Computed values

[LAK on r²SCAN geometries] amorphous In-Ga-Zn oxide (In:Ga:Zn = 1:3:6), O atom (bonded to 1 Ga and 2 Zn; 3.61 Å from the defect) at interstitial H (charge -1; as a hydroxyl; nearest metals Zn at 2.4 Å, Ga at 2.4 Å, Ga at 2.6 Å, Ga at 2.8 Å and Zn at 3.1 Å) (remark: such values missed their lab check; a learned potential made the glass; metals trap two of the electrons, and in HSE06 such forms are almost never as stable as charge +1): oxygen-17 quadrupolar coupling C_Q = 3.92 MHz